Simulation summary

beta-Si3N4 (P6_3/m, hexagonal), Al replacing Si, charge -1, atom: Si with 4 N at 1.69 to 1.75 Å, 2.9 Å from the defect | r2SCAN | ground-state Bader charge of Si: 3.09 e | defect-induced change in the Bader charge on silicon: 0.01 e
junction of amorphous HfO2 and amorphous SiO2 between TiN(001) slabs with its oxygen content raised by 1.7 atoms per square nanometer, Si atom (bonded to 4 O at 1.59 to 1.65 Å; 4.1 Å into the amorphous SiO2 from the electrode's outer plane) in a stack | PBEsol ΔSCF on r2SCAN geometries (remark: atoms' shifts narrowly missed their lab check; one small model of the interface; the oxide's binding energies are probably too high) | Si 2p binding energy relative to the Fermi level, calibrated to one measured line: 103.65 eV
amorphous InGaZnO4 of low density (4.75 g/cm³), O atom (bonded to 2 In and 1 Zn; 3.28 Å from the defect) at an O vacancy (charge +2; the missing O was bonded to 2 In and 1 Ga; nearest metals In at 2.1 Å, In at 2.3 Å, Ga at 2.7 Å, Ga at 3.3 Å and Ga at 3.9 Å) | r2SCAN (remark: such values missed their lab check; a learned potential made the glass) | NQCC C_Q for ¹⁷O: 5.11 MHz | EFG asymmetry parameter η: 0.70
an adlayer of RuCp on Ru(0001), 1.59 nm² cell | RPBE//rev-vdW-DF2 (remark: not checked against measurements) | integral formation energy per adsorbate at 0.6 nm⁻², Ru(s)/CH4(g)/H2(g) references: 6.16 eV | integral formation energy per adsorbate at 1.3 nm⁻², Ru(s)/CH4(g)/H2(g) references: 6.22 eV | integral formation energy per adsorbate at 1.9 nm⁻², Ru(s)/CH4(g)/H2(g) references: 6.46 eV | integral formation energy per adsorbate at 2.5 nm⁻², Ru(s)/CH4(g)/H2(g) references: 6.44 eV | integral formation energy per adsorbate at 3.1 nm⁻², Ru(s)/CH4(g)/H2(g) references: 6.71 eV | integral formation energy per adsorbate at 3.8 nm⁻², Ru(s)/CH4(g)/H2(g) references: 6.88 eV
electron-impact cracking of ScI2(OH) gas to ScI(OH)⁺ + I + 2e⁻ | ωB97M-V//ωB97X-D3(BJ) (remark: not checked against measurements) | thermochemical reaction threshold ΔE(0 K): 10.17 eV
the reaction MoOCl4* + Zn* → MoOCl3* + ZnCl* on Mo(110) precovered with 14.3 Zn per nm², 1.12 nm² cell | r2SCAN+rVV10//rev-vdW-DF2 (remark: the same calculation in rev-vdW-DF2 missed its lab check on clean surfaces' barriers; the barrier may be too low, as DFT didn't follow the whole path; DFT didn't follow the whole path) | activation barrier with respect to the separately adsorbed reactants: 0.26 eV
Si2ON2 (Cmc2_1, orthorhombic), Co replacing Si, with the pure elements as reservoirs | rev-vdW-DF2 with HSE06 band edges (remark: not checked against measurements) | formation energy with the Fermi level at midgap: 5.26 eV | stable charge state q at midgap E_F: -1 e
polar orthorhombic (Pca21) HfO2 with Er on 6.25% of the cation sites and compensating vacancies on 1.56% of the O sites, (001) film at 0% biaxial strain, one quasi-random Hf30Er2O63 cell, single domain, axis 1 the long one and 3 along the polarization as counted from fluorite | r2SCAN+rVV10 (remark: not checked against measurements) | piezoelectric charge constant d33,f of a clamped film, perpendicular to the film plane: -3.38 pm/V
NiAl (Pm-3m), slip by [001] on (110), under 3% tensile strain along the plane's normal, counting the work against that constant stress | r2SCAN (remark: not checked against measurements) | unstable stacking energy, atoms relaxed laterally as well as along the fault normal: 670 mJ/m² | fractional slip displacement at the energy maximum, with lateral as well as normal relaxation: 0.3
corundum (Al2O3), Fe interstitial, charge -1, spin 1/2, about C1 symmetry, nucleus: Al with 6 O at 1.84 to 1.98 Å and 1 Fe at 2.26 Å, 2.26 Å from the atom with the most spin | PBEsol on HSE06 geometries (remark: this charge is never the stable one; the isotropic part lacks core polarization) | ²⁷Al Fermi contact coupling A_iso: -22.5 MHz | axial part b of the aluminum-27 hyperfine interaction (A∥ = A_iso + 2b): 1.50 MHz
pristine Cu(111), reaction C2H5O* + H2O → EtOH + OH* at a full inhibitor layer of ethanol (bound by EtOH → C2H5O* + ½ H2; 4.7 per nm²), 1.48 nm² cell | rev-vdW-DF2//r2SCAN+rVV10 (remark: r2SCAN+rVV10 missed its lab check on layers' densities and losses; includes a rearrangement of the surface) | activation energy E_a referenced to the adsorbed state: 0.32 eV
freestanding 1T-ZrSe2 monolayer with one Se vacancy | dielectric-dependent range-separated hybrid r2SCAN (remark: a shallow level, mostly set by the cell's size; depends on the cell's size; such values missed their lab check) | (2+/+) double donor level above the valence band: 1.06 eV | (2+/+) double donor level below the conduction band: 0.76 eV | Fermi-level position of the +2/+1 charge-state transition, with the vacuum level as zero: -5.43 eV | (+/0) donor level above the valence band: 1.32 eV | (+/0) donor level below the conduction band: 0.51 eV | Fermi-level position of the +1/0 charge-state transition, with the vacuum level as zero: -5.18 eV
dried amorphous SiO2, with strained, exposed Si and 1.4 free OH per nm², C atom (in C2H5S; bonded to 2 H, C and S) of reacted EtSH (split into C2H5S (on Si) and H (on O)), coverage 0.69 per nm² | PBEsol ΔSCF on r2SCAN+rVV10 geometries (remark: its lab check passed, but had no case like this; one small patch, and a learned potential made the glass; the surface is metastable, as it has a lower form; other products may be lower) | E_B(C 1s) (adsorbate-free surface E_vac = 0, calibrated to one experimental line): 290.87 eV
amorphous Ga-Zn mixed oxide with a molar Ga-to-Zn ratio of 1:2, O atom (neighbours Ga at 1.81 Å (which has 4 O), Zn at 1.92 Å (4 O), Zn at 1.94 Å (4 O)), defect-free, quenched sample 1 | HSE06 ΔSCF on r2SCAN geometries (remark: not checked against measurements; a learned potential made the glass) | XPS chemical shift ΔE_b of the O 1s level relative to its mean in the defect-free film: -0.81 eV
C2 adsorbed on the (010) surface of ScSi with mixed Sc/Si termination (lattice parameters c < a < b) | rev-vdW-DF2 (remark: this method missed its lab check) | formation energy relative to CH4(g) and H2(g): 3.18 eV
reaction IrCp(CO)* → Ir(Cp)* + CO* on Al/Ir-terminated IrAl(110) | harmonic transition-state theory on rev-vdW-DF2 (remark: this method missed its lab check on barriers) | log10 of the forward rate constant in s⁻¹ at 200 °C: 11.3 | log10 of the forward rate constant in s⁻¹ at 300 °C: 11.5 | log10 of the forward rate constant in s⁻¹ at 400 °C: 11.7 | log10 of the backward rate constant in site⁻¹ s⁻¹ at 300 °C and unit coverages: 7.8
amorphous indium gallium zinc oxide (In:Ga:Zn = 1:3:2 in atomic ratio) with interstitial hydrogen, 168-atom sample no. 8 | HISS + transition-state theory with r2SCAN prefactors (remark: a learned potential made the glass; the activation energy is too high, to judge by measurements) | log10(D [cm²/s]) (q = +1, T = 100 °C): -18.6 | log10(D [cm²/s]) (q = +1, T = 200 °C): -14.9 | log10(D [cm²/s]) (q = +1, T = 300 °C): -12.6 | log10(D [cm²/s]) (q = +1, T = 400 °C): -10.9
ferroelectric orthorhombic HfO2, Ti replacing Hf, net spin 1 μB at charge +1 and 0 μB at charge 0 | HSE06 (remark: the same atoms are lower as another defect; from an extrapolated curve; such barriers missed their lab check, and real ones can be far lower) | classical barrier for hole capture at charge state 0 (configuration-coordinate diagram): 0.10 eV | Marcus barrier height for hole trapping at the defect with charge 0: 0.12 eV
aluminum-doped tetragonal Hf0.5Zr0.5O2 (space group P42/nmc) with Al on 6.25% of its cation sites and compensating vacancies on 1.56% of its O sites, clamped to the polar phase's (111) plane at +3% biaxial strain, in its own lowest orientation, one quasi-random Hf15Zr15Al2O63 cell | r2SCAN+rVV10 (remark: the tetragonal cell is distorted, and is tetragonal only on average) | volume per cation site: 33.86 Å³ | (σ_xx + σ_yy)/2 with z along the plane normal, tensile positive: 3.3 GPa
Si-rich hydrogenated amorphous silicon nitride (a-SiN:H, 13 at.% H, Si52N56H16 supercell), reaction Si-N + HF → Si-F + H-N of one molecule with one Si-N bond, at one 1.75 Å bond picked as typical, with the attacked Si bonded to 1 H and 3 N, and the leaving N to 3 Si at angles of 108° and 125° to the bond, with the molecule beside it, before it reacts | r2SCAN+rVV10 (remark: the glass is a bond-switching model) | Bader charge on the attacked Si atom: 3.00 e | QTAIM charge of the leaving N atom: -2.32 e | Bader effective charge of the F atom originating from the molecule: -0.80 e | net Bader charge on the transferring H: 0.72 e
a free-standing (110) film of 4 cation layers cut from rutile (P42/mnm) SnO2, 2×1 cell, with 2 HCl taken up on each face per 43 Å² cell | r2SCAN+rVV10 (remark: not checked against measurements) | effective coordination number (ECoN) of cation layer 1, counted from the surface (average of the two surfaces): 5.9 | effective coordination number (ECoN) of cation layer 2, counted from the surface (average of the two surfaces): 6.0
benzene adsorbed on TiN(111), with a full layer of O in the places of the next N, and H on one O in three, coverage 1.08 per nm², intact | r2SCAN+rVV10 (remark: an idealized termination) | q_ads (Bader, net): 0.03 e | work function shift upon adsorption: 0.01 eV
Na-Al co-doped wurtzite ZnO with 16.7% Na and 16.7% Al on the cation sites, stress-free, one quasi-random Zn32Na8Al8O48 cell, single domain | HSE06 (remark: not checked against measurements) | piezoelectric coefficient e33: 0.94 C m⁻² | piezoelectric coefficient e31: -0.46 C m⁻² | piezoelectric coefficient e15: -0.37 C m⁻² | e31,f: -0.93 C m⁻²
the gas-phase dissociative ionization e⁻ + AlH2(tBu) → AlH(tBu)⁺ + H + 2 e⁻ | r2SCAN-D4//ωB97X-D3(BJ) (remark: not checked against measurements) | thermochemical reaction threshold ΔE(0 K): 9.91 eV